First-principles data

SrScCuTe3 (010) (P21/m), slab thickness = 10.5 Å by HSEsol -> theoretical band gap 1.32 eV
ScIn2AlGaN5 (Cm) by DFT-LDA -> ΔHf -0.95 eV per atom
In4Ga3As4Sb3 (Cm), neutral Sb vacancy (site 2 of 3), supercell size: 42 atoms by r2SCAN meta-GGA -> average nearest-neighbor outward relaxation at the defect site -0.396 Å, maximum change in position of a host atom 0.650 Å
Sr2MnS2F2 (P-4m2), Fe at the Mn position, 1 out of 4 by r2SCAN meta-GGA -> net μ_spin per cell 1 μB, highest spin moment of any atom 4.243 μB
Nb2Sn3 (001) (Cmce), slab thickness = 10.6 Å by HISS -> work function 4.28 eV
Mg2Cd3Se2Te3 (I-4m2), (100) surface, 8.9 Å film by DFT (PBEsol) -> theoretical min. direct gap 1.621 eV
ScRh6As4 (P-6m2), neutral As vacancy (9-fold site), supercell size: 33 atoms by HSE03 (remark: doubtful: the average over energy may be far from the value at the Fermi level itself, and can even change the other way) -> N(E) within ~0.4 eV of EF 0.404 states/eV per atom
Mn2CoAl (F-43m), Nb substituting for Co, 1 in 8 by DFT (PBEsol) (remark: doubtful) -> net μ_spin per cell 12.09 μB, highest spin moment of any atom 2.463 μB
Sc2PdSi2, (100) film, about 13 Å thick (on the ordered crystal's own axes), with Zr for the outermost Sc by HISS -> N(E) within ~0.2 eV of EF 0.327 states/eV per atom
Ba3Sr2Pt (010) (Immm), slab thickness = 12.3 Å by DFT (PBEsol) -> surface energy σ 0.37 J/m^2
Nb5Mn4Ru (P4/mmm), (110) surface, 4.3 Å film by r2SCAN meta-GGA -> N(E) within ~0.2 eV of EF 0.791 states/eV per atom, spin polarisation near the Fermi level -22.16 %, highest spin moment of any atom 3.164 μB
Zr6C4NO (C2/m) by HSE06 hybrid DFT -> ΔHf -1.51 eV per atom
LaYPdCu (110) (F-43m), slab thickness = 5.0 Å by HSEsol+SOC -> work function 2.68 eV
niobium metal by r2SCAN+rVV10 -> N(E) within ~0.4 eV of EF 1.360 states/eV per atom
Rb2MgCl2Br2 (100) (I4/mmm), slab thickness = 12.5 Å by HSEsol -> theoretical min. direct gap 4.992 eV
Zr5Te4 (I4/m), (001) surface, 7.6 Å film by r2SCAN meta-GGA -> average nearest-neighbor distance 2.867 Å, film thickness measured between the outermost atomic centers 6.229 Å, shortest interatomic contact 2.796 Å
CoAu2Cu3Sn6 (P3m1), neutral Sn vacancy (site 3 of 6), 36 atoms per supercell, pure elements as reference by BEEF-vdW (remark: doubtful: it includes the strain energy of another functional's geometry) -> ΔEf 0.67 eV
L12 NbRh3 by PBEsol+DMFT -> maximum dynamically screened moment of a d shell in the paramagnetic state 0.065 μB, maximum equal-time d-shell moment 1.705 μB
Ta3TiC3Si (Cm), neutral H interstitial, supercell size: 24 atoms by DFT (PBEsol) -> N(E) within ~0.4 eV of EF 0.327 states/eV per atom
Sc6ZrS8 (Fm-3m) by DFT (PBEsol) -> N(E) within ~0.4 eV of EF 0.506 states/eV per atom
RhZn2Al6 (10-10) (P-62m), slab thickness = 18.4 Å by r2SCAN+D3(BJ)-ATM -> work function 4.52 eV
Ti2VPd8 (100) (C2/m), slab thickness = 13.1 Å by DFT (PBEsol) -> surface energy σ 2.28 J/m^2
MoSi2-type Au2Al (100), slab thickness = 11.7 Å by vdW-DF-cx -> work function 4.47 eV
ZrTi3Si4O16 (C2) by LAK (remark: doubtful: it includes the strain energy of another functional's geometry) -> ΔHf -3.12 eV per atom
CsCl-type RhIn (Pm-3m), Ta substituting for Rh, 1 in 16 by DFT (PBEsol) -> ΔE_sub 2.34 eV
BaScCuSe3 (010) (P21/m), slab thickness = 6.0 Å by PET-MAD-S 1.6 (machine-learned potential) -> surface energy σ 0.72 J/m^2
Zr2AgAl2 (100) (P4/mbm), slab thickness = 6.6 Å by r2SCAN+SOC -> N(E) within ~0.2 eV of EF 1.003 states/eV per atom
Mg2Sc3Ni2 (Cmmm) by PET-OMat-S (machine-learned potential) -> atomic volume 19.7 A^3/atom
CaLaGaSi (Amm2) by HSE12s -> N(E) within ~0.4 eV of EF 0.401 states/eV per atom
InAlPAs (P-4m2), neutral Al-on-As antisite, 32-atom cell, from the pure elements by PET-OMAD-S+D3(BJ) (machine-learned potential) -> ΔEf 2.94 eV
Sc2WBiO8 (Cmmm), neutral Sc vacancy, supercell size: 24 atoms by DFT (PBEsol) -> N(E) within ~0.4 eV of EF 0.455 states/eV per atom
CsHgTlCl6 (P312), (11-20) surface, 3.4 Å film by GAM -> theoretical band gap 3.14 eV